formula; symmetry; functional; remark; bulk modulus [GPa]
CsKSb2STe2Se; P1, No. 1; PET-MAD-S 1.6 (machine-learned potential); -; 11
GaBiSe; P21/m, No. 11; HSE06+D3(BJ); -; 26
LaYPtRh; Amm2, No. 38; PET-MAD-S 1.6 (machine-learned potential); -; 75
MgZrTiO5; Cmc21; SevenNet-0+D3(BJ) (machine-learned potential); -; 150
Ti3Ag4; I4/mmm, No. 139; PBEsol; -; 134
Cu3AuSb8; C2/m, No. 12; PBEsol; -; 80
CuGeNO; Pmc21, No. 26; MACE-MPA-0 (machine-learned potential); -; 54
MgY2GeO6; R-3, No. 148; PET-OMat-S (machine-learned potential); -; 123
Hf2Zr2TiCrN6; C2, No. 5; PBEsol; not the ground state; 268
Ga2Te4S; C2/m; rVV10; -; 24
Ga3Al2BP6; P3m1, No. 156; GFN1-xTB (tight binding); -; 78
In8PAs5Sb2; R3m, No. 160; PET-OMAD-S+D3(BJ) (machine-learned potential); -; 56
ordered Mg0.2Cd0.8Se; R3m, No. 160; PET-OMAD-S (machine-learned potential); -; 50
Ba2RhVO6; Fm-3m, No. 225; r2SCAN; -; 179
Cd4Zn2Se5Te; P3m1; PET-OMat-S (machine-learned potential); -; 44
ScRhIr2; P4/mmm, No. 123; HSE06; -; 250